First-principles data

[HSE12s] BaZnSn2 (Cmcm), (001) surface, 9.5 Å film: computed energy band gap = 0.00 eV